Calculated properties

## hydroxylated m-ZrO2(-111) at a bridging OH coverage of 4.5 nm⁻², surface Zr atom (bonded to 6 O, and to O of the adsorbate; 1.7 Å below the adsorbate-free surface's top heavy atom) beside intact adsorbed EtOH, adsorbate coverage of 0.75 per nm²
r2SCAN on r2SCAN+rVV10 geometries results
remark: a bond of the surface opens
ground-state Bader charge of Zr: 2.65 e
Bader charge on Zr in the core-hole state, including the charge of the hole: 2.70 e